First-principles data

- cubic gallium phosphide, point defect Si_P, charge -1, atom: P with 4 Ga at 2.34 to 2.37 Å, 3.9 Å from the defect: r2SCAN ΔSCF (remark: such values missed their lab check, which had only other elements; one k-point can split like atoms by about 0.3 eV) P 2p BE shift vs. pristine crystal -0.34 eV, P 2p BE shift due to initial-state effects, relative to the perfect lattice -0.33 eV, screening contribution to the P 2p binding-energy shift with respect to the pristine crystal -0.01 eV